Computed values

formula, case, functional, remark, result
O2 adsorbed on bare amorphous Al2O3, "coverage 0.90 per nm², intact", r²SCAN+rVV10, "one small patch, and a learned potential made the glass", shortest bond from adsorbate O to surface Al 2.23 Å; largest Δd(O-O) on adsorption 0.003 Å
atomic O adsorbed on Al/Cu-terminated θ-CuAl2(101), -, rev-vdW-DF2, -, shortest O–Al bond length between adsorbate and surface 1.80 Å
atomic O on O-precovered (13.2 nm⁻²) Al/Co-terminated CoAl(110), 0.91 nm² cell, rev-vdW-DF2, "the surface itself rearranges; the layer rearranges into a higher form than its reference, and a lower one may exist; an adsorbed state may be short-lived; may include a further rebuilding of the surface", shortest O–Al bond length between adsorbate and surface 1.76 Å; shortest O–Co bond length between adsorbate and surface 1.98 Å